Calculated properties

Formula & Symmetry & Case & Method & Remark & Frequency below which phonons carry 50% of the heat [THz] & Mean free path below which phonons carry 50% of the heat [nm] \\
\hline
3C-SiC & F$\bar{4}$3m, cubic & $\mathrm{In_{C}}$ center, charge +2, 3 unpaired electrons, no free-carrier scattering, 1e20 defects/cm³, 300 K, relaxation-time approximation & HSE06 (partly with r2SCAN force constants) + T-matrix and Boltzmann transport & the same calculation in r2SCAN missed its lab check on dopants that give free carriers; the defect's scattering is probably a little low; leaves out scattering by the defect's spin or reorientation; may not be converged in the phonon mesh; from a small supercell, whose images affect the defect strongly & 4.5 & 210 \\